First-principles data

With DFT-r2SCAN, we obtain for Nb8W (I4/mmm) (remark: metallic, and in good metals electrons carry most of the heat) a Pugh ratio (K/G) of 7.03, a longitudinal elastic wave velocity (v<sub>l</sub>) of 4.78 km s⁻¹, a sound velocity v<sub>T</sub> (shear mode) of 1.65 km s⁻¹, an average acoustic velocity of 1.88 km s⁻¹, a T<sub>Debye</sub> of 215 K and a theoretical minimum κ<sub>L</sub> of 0.66 W m⁻¹ K⁻¹.

With DFT-r2SCAN, we obtain for Ca<sub>2</sub>Rh<sub>2</sub>Zn (C2/c, no. 15) (remark: metallic, and in good metals electrons carry most of the heat) a Pugh ratio (K/G) of 2.69, a longitudinal elastic wave velocity (v<sub>l</sub>) of 4.42 km s⁻¹, a sound velocity v<sub>T</sub> (shear mode) of 2.21 km s⁻¹, an average acoustic velocity of 2.47 km s⁻¹, a T<sub>Debye</sub> of 270 K and a theoretical minimum κ<sub>L</sub> of 0.66 W m⁻¹ K⁻¹.

With DFT-r2SCAN, we obtain for Sc<sub>4</sub>PtIn<sub>3</sub> (P4/mmm, no. 123) (remark: metallic, and in good metals electrons carry most of the heat) a Pugh ratio (K/G) of 2.10, a longitudinal elastic wave velocity (v<sub>l</sub>) of 4.32 km s⁻¹, a sound velocity v<sub>T</sub> (shear mode) of 2.33 km s⁻¹, an average acoustic velocity of 2.60 km s⁻¹, a T<sub>Debye</sub> of 280 K and a theoretical minimum κ<sub>L</sub> of 0.65 W m⁻¹ K⁻¹.

With DFT-r2SCAN, we obtain for Rh7Si (Fm-3m) (remark: metallic, and in good metals electrons carry most of the heat) a Pugh ratio (K/G) of 1.92, a longitudinal elastic wave velocity (v<sub>l</sub>) of 6.35 km s⁻¹, a sound velocity v<sub>T</sub> (shear mode) of 3.52 km s⁻¹, an average acoustic velocity of 3.92 km s⁻¹, a T<sub>Debye</sub> of 491 K and a theoretical minimum κ<sub>L</sub> of 1.3 W m⁻¹ K⁻¹.

Calculations on DyPt4In (F-43m) with DFT-r2SCAN (remark: metallic, and in good metals electrons carry most of the heat) yield a Pugh ratio (K/G) of 3.01, a longitudinal elastic wave velocity (v<sub>l</sub>) of 4.02 km s⁻¹, a sound velocity v<sub>T</sub> (shear mode) of 1.93 km s⁻¹, an average acoustic velocity of 2.17 km s⁻¹, a T<sub>Debye</sub> of 246 K and a theoretical minimum κ<sub>L</sub> of 0.63 W m⁻¹ K⁻¹.

Calculations on SrMg2Au2Sn2 (R-3m) with DFT-r2SCAN (remark: metallic, and in good metals electrons carry most of the heat) yield a Pugh ratio (K/G) of 2.15, a longitudinal elastic wave velocity (v<sub>l</sub>) of 3.44 km s⁻¹, a sound velocity v<sub>T</sub> (shear mode) of 1.84 km s⁻¹, an average acoustic velocity of 2.06 km s⁻¹, a T<sub>Debye</sub> of 213 K and a theoretical minimum κ<sub>L</sub> of 0.48 W m⁻¹ K⁻¹.

Calculations on MnTi4N5 (I4/m) with DFT-r2SCAN (remark: metallic, and in good metals electrons carry most of the heat) yield a Pugh ratio (K/G) of 1.52, a longitudinal elastic wave velocity (v<sub>l</sub>) of 9.53 km s⁻¹, a sound velocity v<sub>T</sub> (shear mode) of 5.64 km s⁻¹, an average acoustic velocity of 6.25 km s⁻¹, a T<sub>Debye</sub> of 877 K and a theoretical minimum κ<sub>L</sub> of 2.6 W m⁻¹ K⁻¹.

Calculations on CrHPO<sub>3</sub>·2H<sub>2</sub>O (P2<sub>1</sub>2<sub>1</sub>2<sub>1</sub>, no. 19) with r2SCAN+U yield a Pugh ratio (K/G) of 2.79, a longitudinal elastic wave velocity (v<sub>l</sub>) of 5.44 km s⁻¹, a sound velocity v<sub>T</sub> (shear mode) of 2.68 km s⁻¹, an average acoustic velocity of 3.01 km s⁻¹, a T<sub>Debye</sub> of 420 K and a theoretical minimum κ<sub>L</sub> of 1.3 W m⁻¹ K⁻¹.

With DFT-r2SCAN, we obtain for MgCo6As4 (P-6m2) (remark: metallic, and in good metals electrons carry most of the heat) a Pugh ratio (K/G) of 2.09, a longitudinal elastic wave velocity (v<sub>l</sub>) of 5.64 km s⁻¹, a sound velocity v<sub>T</sub> (shear mode) of 3.05 km s⁻¹, an average acoustic velocity of 3.41 km s⁻¹, a T<sub>Debye</sub> of 433 K and a theoretical minimum κ<sub>L</sub> of 1.2 W m⁻¹ K⁻¹.

Calculations on SrAu<sub>6</sub>Al (R-3m, no. 166) with DFT-r2SCAN (remark: metallic, and in good metals electrons carry most of the heat) yield a Pugh ratio (K/G) of 6.99, a longitudinal elastic wave velocity (v<sub>l</sub>) of 2.98 km s⁻¹, a sound velocity v<sub>T</sub> (shear mode) of 1.03 km s⁻¹, an average acoustic velocity of 1.18 km s⁻¹, a T<sub>Debye</sub> of 125 K and a theoretical minimum κ<sub>L</sub> of 0.36 W m⁻¹ K⁻¹.

With DFT-r2SCAN, we obtain for Ag4Ga (I4/m) (remark: metallic, and in good metals electrons carry most of the heat) a Pugh ratio (K/G) of 5.26, a longitudinal elastic wave velocity (v<sub>l</sub>) of 3.55 km s⁻¹, a sound velocity v<sub>T</sub> (shear mode) of 1.38 km s⁻¹, an average acoustic velocity of 1.57 km s⁻¹, a T<sub>Debye</sub> of 182 K and a theoretical minimum κ<sub>L</sub> of 0.53 W m⁻¹ K⁻¹.

With DFT-r2SCAN, we obtain for CoPtGe<sub>2</sub> (P2<sub>1</sub>/m, no. 11) (remark: metallic, and in good metals electrons carry most of the heat) a Pugh ratio (K/G) of 1.99, a longitudinal elastic wave velocity (v<sub>l</sub>) of 4.99 km s⁻¹, a sound velocity v<sub>T</sub> (shear mode) of 2.74 km s⁻¹, an average acoustic velocity of 3.05 km s⁻¹, a T<sub>Debye</sub> of 372 K and a theoretical minimum κ<sub>L</sub> of 0.98 W m⁻¹ K⁻¹.

Calculations on TaRhB<sub>3</sub> (Cmcm, no. 63) with DFT-r2SCAN (remark: metallic, and in good metals electrons carry most of the heat) yield a Pugh ratio (K/G) of 1.78, a longitudinal elastic wave velocity (v<sub>l</sub>) of 7.02 km s⁻¹, a sound velocity v<sub>T</sub> (shear mode) of 3.98 km s⁻¹, an average acoustic velocity of 4.43 km s⁻¹, a T<sub>Debye</sub> of 626 K and a theoretical minimum κ<sub>L</sub> of 1.9 W m⁻¹ K⁻¹.

With DFT-r2SCAN, we obtain for Zr2Ni3Sn2 (R3m) (remark: metallic, and in good metals electrons carry most of the heat) a Pugh ratio (K/G) of 2.53, a longitudinal elastic wave velocity (v<sub>l</sub>) of 5.09 km s⁻¹, a sound velocity v<sub>T</sub> (shear mode) of 2.59 km s⁻¹, an average acoustic velocity of 2.90 km s⁻¹, a T<sub>Debye</sub> of 336 K and a theoretical minimum κ<sub>L</sub> of 0.86 W m⁻¹ K⁻¹.

Calculations on SrCu<sub>4</sub>AsP<sub>2</sub> (P4/mmm, no. 123) with DFT-r2SCAN (remark: metallic, and in good metals electrons carry most of the heat) yield a Pugh ratio (K/G) of 2.19, a longitudinal elastic wave velocity (v<sub>l</sub>) of 5.05 km s⁻¹, a sound velocity v<sub>T</sub> (shear mode) of 2.69 km s⁻¹, an average acoustic velocity of 3.01 km s⁻¹, a T<sub>Debye</sub> of 355 K and a theoretical minimum κ<sub>L</sub> of 0.91 W m⁻¹ K⁻¹.

With r2SCAN+rVV10, we obtain for C<sub>12</sub>H<sub>8</sub>CoN<sub>4</sub>O<sub>2</sub> (P2<sub>1</sub>/c, no. 14) a Pugh ratio (K/G) of 1.97, a longitudinal elastic wave velocity (v<sub>l</sub>) of 4.99 km s⁻¹, a sound velocity v<sub>T</sub> (shear mode) of 2.75 km s⁻¹, an average acoustic velocity of 3.06 km s⁻¹, a T<sub>Debye</sub> of 420 K and a theoretical minimum κ<sub>L</sub> of 1.2 W m⁻¹ K⁻¹.

Calculations on Sr<sub>3</sub>Ru(CN)<sub>3</sub> (P6<sub>3</sub>/m, no. 176) with DFT-r2SCAN yield a Pugh ratio (K/G) of 3.83, a longitudinal elastic wave velocity (v<sub>l</sub>) of 4.61 km s⁻¹, a sound velocity v<sub>T</sub> (shear mode) of 2.03 km s⁻¹, an average acoustic velocity of 2.29 km s⁻¹, a T<sub>Debye</sub> of 257 K and a theoretical minimum κ<sub>L</sub> of 0.69 W m⁻¹ K⁻¹.

With DFT-r2SCAN, we obtain for CaRh2O4 (Fd-3m) a Pugh ratio (K/G) of 5.84, a longitudinal elastic wave velocity (v<sub>l</sub>) of 6.03 km s⁻¹, a sound velocity v<sub>T</sub> (shear mode) of 2.25 km s⁻¹, an average acoustic velocity of 2.56 km s⁻¹, a T<sub>Debye</sub> of 328 K and a theoretical minimum κ<sub>L</sub> of 1.1 W m⁻¹ K⁻¹.

With DFT-r2SCAN, we obtain for Sc<sub>4</sub>AuC<sub>2</sub>Sb (P-6m2, no. 187) (remark: metallic, and in good metals electrons carry most of the heat) a Pugh ratio (K/G) of 1.96, a longitudinal elastic wave velocity (v<sub>l</sub>) of 5.42 km s⁻¹, a sound velocity v<sub>T</sub> (shear mode) of 2.99 km s⁻¹, an average acoustic velocity of 3.33 km s⁻¹, a T<sub>Debye</sub> of 383 K and a theoretical minimum κ<sub>L</sub> of 0.94 W m⁻¹ K⁻¹.

With DFT-r2SCAN, we obtain for Cu<sub>6</sub>SnWSe<sub>8</sub> (F-43m, no. 216) a Pugh ratio (K/G) of 2.39, a longitudinal elastic wave velocity (v<sub>l</sub>) of 3.69 km s⁻¹, a sound velocity v<sub>T</sub> (shear mode) of 1.91 km s⁻¹, an average acoustic velocity of 2.14 km s⁻¹, a T<sub>Debye</sub> of 226 K and a theoretical minimum κ<sub>L</sub> of 0.52 W m⁻¹ K⁻¹.

Calculations on MoPd<sub>6</sub>Zn (P4/mmm, no. 123) with DFT-r2SCAN (remark: metallic, and in good metals electrons carry most of the heat) yield a Pugh ratio (K/G) of 2.34, a longitudinal elastic wave velocity (v<sub>l</sub>) of 5.17 km s⁻¹, a sound velocity v<sub>T</sub> (shear mode) of 2.70 km s⁻¹, an average acoustic velocity of 3.02 km s⁻¹, a T<sub>Debye</sub> of 367 K and a theoretical minimum κ<sub>L</sub> of 0.98 W m⁻¹ K⁻¹.

Calculations on Mg<sub>4</sub>VPd<sub>15</sub> (P4/mmm, no. 123) with DFT-r2SCAN (remark: metallic, and in good metals electrons carry most of the heat) yield a Pugh ratio (K/G) of 3.11, a longitudinal elastic wave velocity (v<sub>l</sub>) of 4.72 km s⁻¹, a sound velocity v<sub>T</sub> (shear mode) of 2.24 km s⁻¹, an average acoustic velocity of 2.52 km s⁻¹, a T<sub>Debye</sub> of 304 K and a theoretical minimum κ<sub>L</sub> of 0.84 W m⁻¹ K⁻¹.

Calculations on Sr<sub>2</sub>AuIn (P4/mmm, no. 123) with DFT-r2SCAN (remark: metallic, and in good metals electrons carry most of the heat) yield a Pugh ratio (K/G) of 1.94, a longitudinal elastic wave velocity (v<sub>l</sub>) of 3.04 km s⁻¹, a sound velocity v<sub>T</sub> (shear mode) of 1.68 km s⁻¹, an average acoustic velocity of 1.87 km s⁻¹, a T<sub>Debye</sub> of 178 K and a theoretical minimum κ<sub>L</sub> of 0.36 W m⁻¹ K⁻¹.

With r2SCAN+U, we obtain for NaMnCl3 (R-3) a Pugh ratio (K/G) of 2.38, a longitudinal elastic wave velocity (v<sub>l</sub>) of 4.32 km s⁻¹, a sound velocity v<sub>T</sub> (shear mode) of 2.24 km s⁻¹, an average acoustic velocity of 2.51 km s⁻¹, a T<sub>Debye</sub> of 261 K and a theoretical minimum κ<sub>L</sub> of 0.60 W m⁻¹ K⁻¹.